{"compound": "Ag₅S", "space_group": "Cmmm", "method": "r²SCAN", "states at the Fermi level per eV per atom of its element (Ag 4d)": 0.027, "states at the Fermi level per eV per atom of its element (S 3p)": 0.22}
{"compound": "BaSrMo₂O₆", "space_group": "I4/mmm", "method": "r2SCAN+U", "states at the Fermi level per eV per atom of its element (Ba 5d)": 0.026, "states at the Fermi level per eV per atom of its element (Sr 4d)": 0.020, "states at the Fermi level per eV per atom of its element (Mo 4d)": 0.42, "states at the Fermi level per eV per atom of its element (O 2p)": 0.073}
{"compound": "Sc₂Zn", "space_group": "Cmcm", "method": "r²SCAN", "states at the Fermi level per eV per atom of its element (Sc 3d)": 1.22, "states at the Fermi level per eV per atom of its element (Zn 3d)": 0.023}
{"compound": "La₂Fe₂Si₂B", "space_group": "C2/m", "method": "r²SCAN", "states at the Fermi level per eV per atom of its element (La 5d)": 0.45, "states at the Fermi level per eV per atom of its element (La 4f)": 0.047, "states at the Fermi level per eV per atom of its element (Fe 3d)": 0.51, "states at the Fermi level per eV per atom of its element (Si 3p)": 0.11, "states at the Fermi level per eV per atom of its element (B 2p)": 0.11}
{"compound": "Mg₅Ta₃N₈", "space_group": "R3̄m", "method": "r²SCAN", "states at the Fermi level per eV per atom of its element (Ta 5d)": 0.55, "states at the Fermi level per eV per atom of its element (N 2p)": 0.079}
{"compound": "Sr₃Y₃MgTe₈", "space_group": "R3̄m", "method": "r2SCAN+rVV10", "states at the Fermi level per eV per atom of its element (Sr 4d)": 0.31, "states at the Fermi level per eV per atom of its element (Y 4d)": 0.74, "states at the Fermi level per eV per atom of its element (Te 5s)": 0.001, "states at the Fermi level per eV per atom of its element (Te 5p)": 0.028}
{"compound": "Pd₈InSi₂", "space_group": "C2/m", "method": "r²SCAN", "states at the Fermi level per eV per atom of its element (Pd 4d)": 0.23, "states at the Fermi level per eV per atom of its element (In 5s)": 0.089, "states at the Fermi level per eV per atom of its element (In 5p)": 0.40, "states at the Fermi level per eV per atom of its element (Si 3p)": 0.43}
{"compound": "BaYS₂", "space_group": "R3̄m", "method": "r2SCAN+rVV10", "states at the Fermi level per eV per atom of its element (Ba 5d)": 0.56, "states at the Fermi level per eV per atom of its element (Y 4d)": 0.68, "states at the Fermi level per eV per atom of its element (S 3p)": 0.053}
{"compound": "Sc2Mg", "space_group": "C2/m", "method": "r²SCAN", "states at the Fermi level per eV per atom of its element (Sc 3d)": 0.88}
{"compound": "La₈RhIn₂", "space_group": "C2/m", "method": "r²SCAN", "states at the Fermi level per eV per atom of its element (La 5d)": 0.99, "states at the Fermi level per eV per atom of its element (La 4f)": 0.12, "states at the Fermi level per eV per atom of its element (Rh 4d)": 0.35, "states at the Fermi level per eV per atom of its element (In 5s)": 0.020, "states at the Fermi level per eV per atom of its element (In 5p)": 0.23}
{"compound": "Ba₂AgAl₂", "space_group": "C2/c", "method": "r²SCAN", "states at the Fermi level per eV per atom of its element (Ba 5d)": 0.68, "states at the Fermi level per eV per atom of its element (Ag 4d)": 0.040, "states at the Fermi level per eV per atom of its element (Al 3p)": 0.48}
{"compound": "Ba2Zn5Sn", "space_group": "Cmcm", "method": "r²SCAN", "states at the Fermi level per eV per atom of its element (Ba 5d)": 0.93, "states at the Fermi level per eV per atom of its element (Zn 3d)": 0.006, "states at the Fermi level per eV per atom of its element (Sn 5s)": 0.023, "states at the Fermi level per eV per atom of its element (Sn 5p)": 0.62}
{"compound": "ScZrRuCu", "space_group": "F4̄3m", "method": "r²SCAN", "states at the Fermi level per eV per atom of its element (Sc 3d)": 0.54, "states at the Fermi level per eV per atom of its element (Zr 4d)": 0.93, "states at the Fermi level per eV per atom of its element (Ru 4d)": 0.25, "states at the Fermi level per eV per atom of its element (Cu 3d)": 0.15}
{"compound": "CaLaMg₂Co", "space_group": "P4/mmm", "method": "r²SCAN", "states at the Fermi level per eV per atom of its element (Ca 3d)": 0.45, "states at the Fermi level per eV per atom of its element (La 5d)": 0.66, "states at the Fermi level per eV per atom of its element (La 4f)": 0.12, "states at the Fermi level per eV per atom of its element (Co 3d)": 0.49}
{"compound": "CsCl-type MgRh", "method": "r²SCAN", "states at the Fermi level per eV per atom of its element (Rh 4d)": 0.58}
{"compound": "NiRuZnAl", "space_group": "F-43m", "method": "r²SCAN", "states at the Fermi level per eV per atom of its element (Ni 3d)": 0.38, "states at the Fermi level per eV per atom of its element (Ru 4d)": 0.70, "states at the Fermi level per eV per atom of its element (Zn 3d)": 0.019, "states at the Fermi level per eV per atom of its element (Al 3p)": 0.13}
{"compound": "LiEuBi", "space_group": "Pnma", "method": "r2SCAN+rVV10", "states at the Fermi level per eV per atom of its element (Eu 5d)": 0.12, "states at the Fermi level per eV per atom of its element (Eu 4f)": 0.14, "states at the Fermi level per eV per atom of its element (Bi 6s)": 0.001, "states at the Fermi level per eV per atom of its element (Bi 6p)": 0.032}
{"compound": "YCuAgSi₂", "space_group": "I4̄m2", "method": "r²SCAN", "states at the Fermi level per eV per atom of its element (Y 4d)": 0.36, "states at the Fermi level per eV per atom of its element (Cu 3d)": 0.067, "states at the Fermi level per eV per atom of its element (Ag 4d)": 0.047, "states at the Fermi level per eV per atom of its element (Si 3p)": 0.19}
{"compound": "PdAu₅Zn₆", "space_group": "Immm", "method": "r²SCAN", "states at the Fermi level per eV per atom of its element (Pd 4d)": 0.17, "states at the Fermi level per eV per atom of its element (Au 5d)": 0.057, "states at the Fermi level per eV per atom of its element (Zn 3d)": 0.005}
{"compound": "Mg₂ZrZn₄", "space_group": "Immm", "method": "r²SCAN", "states at the Fermi level per eV per atom of its element (Zr 4d)": 1.33, "states at the Fermi level per eV per atom of its element (Zn 3d)": 0.009}
{"compound": "titanium monosulphide", "space_group": "Pnma", "method": "r²SCAN", "states at the Fermi level per eV per atom of its element (Ti 3d)": 0.78, "states at the Fermi level per eV per atom of its element (S 3p)": 0.045}
{"compound": "Zr₂AgIn", "space_group": "I4/mmm", "method": "r²SCAN", "states at the Fermi level per eV per atom of its element (Zr 4d)": 0.98, "states at the Fermi level per eV per atom of its element (Ag 4d)": 0.089, "states at the Fermi level per eV per atom of its element (In 5s)": 0.006, "states at the Fermi level per eV per atom of its element (In 5p)": 0.27}
{"compound": "La₁₂Co₅In", "space_group": "Immm", "method": "r²SCAN", "states at the Fermi level per eV per atom of its element (La 5d)": 0.58, "states at the Fermi level per eV per atom of its element (La 4f)": 0.062, "states at the Fermi level per eV per atom of its element (Co 3d)": 0.37, "states at the Fermi level per eV per atom of its element (In 5s)": 0.033, "states at the Fermi level per eV per atom of its element (In 5p)": 0.38}
{"compound": "La₄Zn₃In₅", "space_group": "Pm", "method": "r²SCAN", "states at the Fermi level per eV per atom of its element (La 5d)": 0.95, "states at the Fermi level per eV per atom of its element (La 4f)": 0.064, "states at the Fermi level per eV per atom of its element (Zn 3d)": 0.011, "states at the Fermi level per eV per atom of its element (In 5s)": 0.011, "states at the Fermi level per eV per atom of its element (In 5p)": 0.23}